compound; symmetry; system; method; remark; result
SnS-type GeSe monolayer; -; at +4% biaxial strain, relaxed from a polar start; PBEsol with spin-orbit coupling; not checked against measurements; "valence band maximum relative to the vacuum above (at 0.74 of the way from Γ to X) -4.906 eV; conduction band minimum relative to the vacuum above (at 0.79 of the way from Γ to X) -3.715 eV"
conversion of the adsorbates Al(CH3CH(CH2)CH3)3Cl and RuCl(CO)3 into the adsorbates Al(CH3CH(CH2)CH3)2Cl and Ru(CH3CH(CH2)CH3)Cl(CO)3 on RuAl(100) terminated by aluminum; -; -; harmonic transition-state theory on optB88-vdW//rev-vdW-DF2; "the same calculation in rev-vdW-DF2 missed its lab check on barriers; a much lower path may exist"; "log10 of the forward rate constant in s⁻¹ at 200 °C, per site at unit coverages -7.3; log10 of the forward rate constant in s⁻¹ at 300 °C, per site at unit coverages -3.8; log10 of the forward rate constant in s⁻¹ at 400 °C, per site at unit coverages -1.3; log10(k_rev/s⁻¹) at 300 °C, per site at unit coverages -0.7"
gas-phase reaction LaCp2(OEt) → LaCp2 + OEt; -; -; a collision-limit estimate on PBE0-D3(BJ); not checked against measurements; "upper-bound log10 k(p→∞) at 200 °C, with k in s⁻¹ -31.1; upper-bound log10 k(p→∞) at 300 °C, with k in s⁻¹ -22.5; upper-bound log10 k(p→∞) at 400 °C, with k in s⁻¹ -16.4"
slab model of the orthorhombic Pca21 ZrO2 (001) surface (free-standing, 6 cation layers); -; polar axis c, at -3% biaxial strain, bare, faces named by its polarization as cut; one-shot HSE06 on r2SCAN+rVV10 orbitals and geometries; not checked against measurements; bulk energy change from the unstrained monoclinic (P21/c) phase to the parent crystal at the slab's strain 147.2 meV per cation
the gas-phase ion-pair formation e⁻ + Ti(OtBu)3 → Ti(OtBu)2⁺ + OtBu⁻ + e⁻; -; -; r2SCAN-D4//ωB97X-D3(BJ); not checked against measurements; thermodynamic energy threshold E_thr at 0 K 8.97 eV
amorphous phase of In-Ga-Zn-O with 1:1:4 cation stoichiometry; -; "O atom (bonded to 1 In, 1 Ga and 2 Zn; 3.23 Å from the defect) at an O vacancy holding one H (charge +1; as H on metal; the missing O was bonded to 1 In and 3 Zn; nearest metals Zn at 1.9 Å, Zn at 1.9 Å, Zn at 1.9 Å, In at 2.4 Å and Zn at 3.4 Å)"; r2SCAN; "not checked against measurements; a learned potential made the glass; without the cell's charged background, about 0.2 eV higher per unit of positive charge; with the core hole its sign may differ"; "O 1s binding energy shift in the initial-state approximation, relative to the O mean in the pristine film 0.08 eV; O 1s binding energy shift in the initial-state approximation, relative to the same atom without the defect 0.25 eV"
a-Al2O3 with a surface OH coverage of 7.2 per nm²; -; "reaction C2H5O* + H2 → EtOH + H* at a full inhibitor layer of ethanol (bound by EtOH + OH* → C2H5O* + H2O; 5.4 per nm²), 1.11 nm² cell"; r2SCAN+rVV10; "this method missed its lab check on layers' densities and losses; one patch of a glass that a learned potential made; the reference surface relaxed to a lower form; the slab has a lower form"; "activation barrier from the adsorbed state 1.47 eV; ETS relative to the separated reactants 1.39 eV; ΔE_rxn (separated reactants → adsorbed products) 1.32 eV; reaction energy between isolated reactants and isolated products 2.09 eV; reaction energy for desorption of the gaseous product 0.77 eV"
adsorbed CHNH on Ir(111); -; -; RPBE//rev-vdW-DF2; the same calculation in rev-vdW-DF2 missed its lab check; ΔEf (vs. CH4(g), NH3(g), H2(g)) 1.62 eV
amorphous phase of In-Ga-Zn-O with 10:1:1 cation stoichiometry; -; "H atom (neighbours In at 1.87 Å (which has 4 O), In at 1.95 Å (4 O); nearest O at 2.76 and 2.82 Å) at an O vacancy holding one H (charge 0; as H on metal; the missing O was bonded to 4 In; nearest metals In at 1.9 Å, In at 2.3 Å, Zn at 2.6 Å, In at 2.8 Å and In at 2.9 Å)"; HSE06 on r2SCAN geometries; "not checked against measurements; a learned potential made the glass; it may ionize in a larger cell; this form is never the stable one in HSE06"; "¹H Fermi contact hyperfine coupling 25 MHz; smallest-magnitude principal value of the ¹H hyperfine tensor 22.8 MHz; principal value of A(¹H) with the second-largest magnitude 23.2 MHz; principal hyperfine parameter Aii of ¹H (largest in magnitude) 29.0 MHz"
anatase TiO2 with 1 Pb for Ti and 1 O vacancy in 16 formula units; -; lowest arrangement found, stress-free, space group Pm, the ideal anatase cell's axes a ≤ b, single domain at 0 K and fixed strain; PBEsol; "the same calculation in r2SCAN+rVV10 missed its lab check; a very soft mode makes the permittivity uncertain along one axis; functionals disagree over twofold along one direction; the cell is polar, so this may be a frozen ferroelectric's response"; "isotropic average of the static dielectric tensor 139; total (electronic + ionic) dielectric constant along a 51.0; static dielectric tensor component εbb 339; static dielectric constant along c 28.1"
amorphous phase of In-Ga-Zn-O with 4:2:3 cation stoichiometry; -; "O atom (bonded to 2 In and 1 Ga; 2.86 Å from the defect) at interstitial H (charge +1; as a hydroxyl; nearest metals Ga at 2.4 Å, In at 2.7 Å, Ga at 2.8 Å, In at 2.8 Å and In at 2.8 Å)"; r2SCAN; "not checked against measurements; a learned potential made the glass; without the cell's charged background, about 0.2 eV higher per unit of positive charge; with the core hole its sign may differ"; "O 1s binding energy shift in the initial-state approximation, relative to the O mean in the pristine film -0.25 eV; O 1s binding energy shift in the initial-state approximation, relative to the same atom without the defect 0.20 eV"
titanium dodecaberyllide; I4/mmm, #139; r2SCAN structure; r2SCAN + Boltzmann transport with a constant mean free path; "this method missed its lab check; so anisotropic that a polycrystal's value can lie far from the mean"; "apparent carrier concentration from the magnitude of the mean Hall coefficient at 295 K 2.15 ×10²² cm⁻³; carrier Hall mobility normalised to a mean free path of 1 nm at 295 K 2.38 cm²/(V s)"
disilicon dinitride oxide; Cmc2_1, #36; Ru_{Si}; r2SCAN; this charge state isn't settled; "distance between Ru and its nearest neighbor O in the +2 charge state 1.80 Å; Ru displacement from the ideal lattice site, charge state +2 0.13 Å; distance between Ru and its nearest neighbor N in the -2 charge state 1.98 Å; Ru displacement from the ideal lattice site, charge state -2 0.62 Å"
gas-phase dissociation Me2NNH2⁺ → CH3NNH2 + CH3⁺; -; parent molecule: 1,1-dimethylhydrazine; ωB97M-V//ωB97X-D3(BJ); not checked against measurements; 0 K dissociation energy 5.24 eV
free-standing (110) film of 11 cation layers cut from zinc blende (F-43m) GaN; -; indexed on a 4.5 × 4.5 × 4.5 Å cell, bare; r2SCAN+rVV10; this method missed its lab check; "cation interlayer relaxation Δd_1,2 vs. bulk (counted from the surface inward, top and bottom averaged) -15.9 %; cation interlayer relaxation Δd_2,3 vs. bulk (counted from the surface inward, top and bottom averaged) 3.9 %; cation interlayer relaxation Δd_3,4 vs. bulk (counted from the surface inward, top and bottom averaged) -1.4 %; cation interlayer relaxation Δd_4,5 vs. bulk (counted from the surface inward, top and bottom averaged) 0.3 %; cation interlayer relaxation Δd_5,6 vs. bulk (counted from the surface inward, top and bottom averaged) -0.2 %"
beryllium–sodium neutral-atom pair in isolation; -; lowest electronic state found, relative to the separate atoms; scalar-relativistic PBE0; not checked against measurements; "pair potential V(r) at r = 0.05 Å 9150.9 eV; pair potential V(r) at r = 0.07 Å 5874.5 eV; pair potential V(r) at r = 0.1 Å 3533.4 eV; pair potential V(r) at r = 0.125 Å 2494.8 eV; pair potential V(r) at r = 0.15 Å 1837.0 eV; pair potential V(r) at r = 0.2 Å 1088.6 eV"
β-trisilicon tetranitride; P6_3/m, #176; Ta_{i}, in its lowest form at each charge; DD-r2SCAN; "the supercell may bias an open shell's anisotropy; not checked against measurements"; "dE_f/dε_∥ ((001) biaxial strain, tension positive, charge state +2, EF = E_VBM) -142 meV/%; strain derivative of the defect formation energy under uniaxial tension along [100], charge state +2, Fermi level at the VBM -41 meV/%"
polar o-Hf0.5Zr0.5O2 with 12.5% of the cations replaced by Gd and 3.12% of the O sites left vacant as compensation; -; stress-free, one quasi-random Hf14Zr14Gd4O62 cell, lowest unconstrained path found for polarization reversal in 32 formula units; HSE06 on r2SCAN+rVV10 geometries; 4f levels left out; calculated energy band gap (at the transition state) 4.97 eV
fluorinated ZnO(10-10) in the wurtzite structure, 11.9×10¹⁴ F/cm²; -; reaction Zn(CF3COO)2* → Zn vacancy + Zn(CF3COO)2(g) at a top Zn atom (originally bonded to 4 F and 1 O), 1.34 nm² cell; RPBE//r2SCAN+rVV10; "not checked against measurements; the surface is metastable, as it has a lower form"; etch product desorption energy 0.66 eV
antiparallel bilayer of SnS2 on H-MoTe2 sliding from AbA BaC to AbA CbA stacking; -; sites lettered from the bottom, anions in capitals, strained to a common lattice; rev-vdW-DF2; "not checked against measurements; rough, as the gap is nearly or fully closed; sensitive to the choice of valence shells"; "interlayer binding energy for AbA BaC stacking 20.95 meV Å⁻²; energy barrier for sliding out of AbA BaC stacking 25.74 meV per unit cell; interlayer slip barrier per unit area from the AbA BaC-stacked structure 2.304 meV Å⁻²; sliding barrier (out of AbA CbA stacking) 18.65 meV per unit cell; interlayer τ_max (sliding from AbA BaC) 539 MPa"
gas-phase reaction SiF(NMe2)3 → Si(NMe2)3 + F; -; -; ωB97M-V//PBE0-D3(BJ); -; "BDE_298 686.5 kJ/mol; Gibbs free energy of reaction at 298 K and 1 bar 641 kJ/mol; Gibbs free energy of reaction at 500 K and 1 bar 610 kJ/mol; Gibbs free energy of reaction at 700 K and 1 bar 579 kJ/mol"
short-circuited capacitor of tetragonal P4mm KNbO3(001) with TiN(001) electrodes; -; 17 cation planes thick, ending in KO, rock-salt TiN strained to fit the film, abrupt single-domain model, polarity named as it started; r2SCAN+rVV10; "not checked against measurements; the electrode is strained by up to 6.0%; the film lost most of its polarization as it relaxed; carriers spilled into the film in r2SCAN+rVV10, so barriers and fields reflect a pinned band edge, not the interface; rough, as the potential in the film isn't linear"; D at the film center 8.6 μC/cm2
Br(ads) as an atomic adsorbate on Si-terminated Mo5Si3(110); -; -; rev-vdW-DF2; this method missed its lab check on binding energies; "free energy of adsorption with harmonic vibrational contributions at 200 °C and 10 Pa -2.47 eV; free energy of adsorption with harmonic vibrational contributions at 300 °C and 10 Pa -2.26 eV; free energy of adsorption with harmonic vibrational contributions at 400 °C and 10 Pa -2.06 eV"
regular Al–O bond near the interface between amorphous In3GaZn2O8 and amorphous Al2O3 on top of it; -; 0.0 Å into the amorphous Al2O3 from interface 1, total charge 0, reaction: among the atoms of Al-O + HF, a step that breaks Zn-O, Zn-O, O-H, O-Al and Al-O and forms Ga-O, Zn-O, Zn-O, Zn-O, O-H and Al-O; HSE06 + transition-state theory with a kT/h prefactor; "one path at one site in one model; a more direct path may be much lower; may include a change elsewhere in the stack; not checked against measurements"; "log10 of the ZPE-corrected forward rate constant in s⁻¹ at 125 °C 6.7; log10 of the ZPE-corrected forward rate constant in s⁻¹ at 400 °C 9.4; log10 kr (s⁻¹, ZPE-corrected, T = 125 °C) 4.2; log10 kr (s⁻¹, ZPE-corrected, T = 400 °C) 8.0"
gas-phase reaction MnCp(CO)2(N2) → MnCp(CO)(N2) + CO; -; -; ωB97M(2)//PBE0-D3(BJ); "this method missed its lab check; far from the other functionals"; BDE_298 277.4 kJ/mol
the aqueous conversion of [Al(C6H4O2)2(H2O)2]⁻ (octahedral, singlet, ligand bound by 4 phenolic O) to [Al(C6H4O2)(C6H5O2)(OH)]⁻ (tetrahedral, singlet, ligand bound by 3 phenolic O, protonated at phenolic O); -; "balanced by liquid water; ligand, in any protonation state: catecholate"; r2SCAN-D4/SMD//B3LYP-D4 with no outer waters; not checked against measurements; standard Gibbs energy change (ΔG°, 25 °C) 19.4 kJ/mol
SiF3-CH3 + H2O2 reaction in water (Si–C bond oxidation, low-k OSG cluster model); -; 3 further explicit waters, etchant at 1 mol/L, multistep oxidation; ωB97M-V/SMD//B3LYP-D4; "this method missed its lab check; probably too high, as this functional overestimates saddles with a long O-O bond"; electronic energy of the second transition state relative to the separated reactants (C-O forms, Si-C breaks and O-O breaks) 89.0 kJ/mol
clean AlN(10-10); -; "reaction NH3(g) → NH2* + H* (dissociative adsorption; NH2 goes to the Al atom and H to the N atom) at two bonded surface atoms (bare Al and bare N), 1.23 nm² cell"; transition-state theory on ωB97M-V//r2SCAN+rVV10; r2SCAN+rVV10 missed its lab check on barriers; "log10 of the rate constant in s⁻¹ from the adsorbed state at 1100 °C 10.7; log10 of the rate constant in s⁻¹ from the adsorbed state at 1350 °C 11.1; log10 of the rate constant in s⁻¹ from the adsorbed state at 1600 °C 11.5"
SnO2 (amorphous); -; reaction Sn-O + HF → Sn-F + H-O of one molecule with one Sn-O bond, at one 2.25 Å bond picked as typical, with the attacked Sn bonded to 6 O, and the leaving O to 3 Sn at angles of 106° and 118° to the bond; PBE0-D3(BJ) on r2SCAN+rVV10 geometries; "a learned potential made the glass; the molecule splits at another bond first"; calculated Eg (supercell, Γ, product state) 3.11 eV
V-for-Ta substitution in amorphous Ta36Si14N50; -; mean over sites; RPBE on r2SCAN geometries; "not checked against measurements; a learned potential made the glass; only 1 site gave a value"; substitutional formation energy referenced to bulk V and bulk Ta -0.31 eV
Si2H6* dissociation to SiH3SiH2* and H* on CH3CH(CH3)O-precovered (4.4 nm⁻²), Si-terminated C54-TiSi2(111); -; 1.36 nm² cell; optB88-vdW//rev-vdW-DF2; "the same calculation in rev-vdW-DF2 missed its lab check on clean surfaces' barriers; the surface itself rearranges; the layer rearranges into a lower form than its reference; an adsorbed state may be short-lived; the layer has a lower arrangement that the search missed; counts from the reactant's rearranged layer; the top may be too high, as its layer is in a higher form than the reactant's; the search may have missed a lower arrangement of the layer; the barrier may be far too high, as the top wasn't joined to the reactant; no saddle, as the path falls straight to the products; further bonds break past the saddle"; proposed-path barrier height above the adsorbed initial state 1.31 eV
tantalum disilicide; P6_222, #180; Si diffusion via vacancies, self-diffusion; r2SCAN; -; "ground-state relaxation volume -1.1 Å³; relaxation volume ΔV_rel at the transition state -0.4 Å³"